Computed values

Formula, Space group, Case, Functional, Electron work function [eV]
Ba4Sr3Ca2, No. 12, "(110) surface, 12.5-Å-thick slab", r²SCAN, 2.46
Fe3Co2, No. 123, "(101) surface, 11.0-Å-thick slab", r²SCAN, 3.98